Calculated properties

r2SCAN gives a Ga atom (bonded to 4 O; 3.91 Å from the defect) at an O vacancy (charge +2; the missing O was bonded to 2 In and 1 Ga; nearest metals In at 2.1 Å, In at 2.5 Å, Ga at 2.6 Å, Ga at 3.2 Å and Zn at 3.6 Å) in a-InGaZnO<sub>4</sub> (low density, 5.53 g/cc) (remark: such values missed their lab check; a learned potential made the glass; includes a lasting rearrangement of the glass) a gallium-71 quadrupolar coupling C_Q of -24.3 MHz and an EFG tensor asymmetry of 0.36. LAK on r²SCAN geometries predicts that a Ga atom (neighbours O at 1.85, 1.89, 1.91 and 2.28 Å; H at 1.59 Å; nearest metal Ga at 2.91 Å; 1.59 Å from the defect) at an O vacancy holding one H (charge +1; as H on metal; the missing O was bonded to 3 Ga; nearest metals Ga at 1.8 Å, Ga at 2.0 Å, Ga at 2.3 Å, Ga at 3.1 Å and Ga at 3.2 Å) in amorphous-phase Ga<sub>2</sub>O<sub>3</sub> (remark: such values missed their lab check; a learned potential made the glass) has a gallium-71 quadrupolar coupling C_Q of -19.6 MHz and an EFG tensor asymmetry of 0.19.